## Sr5Bi2OTe (P4/mmm, #123)
GLLB-SC results
electron effective mass: 0.27 m_e

## Rb2CaMgSb2 (P-4m2, #115), uniaxial strain ∥ [001]: +1%, transverse dimensions constant
PBEsol+D3 results
electron effective mass: 0.14 m_e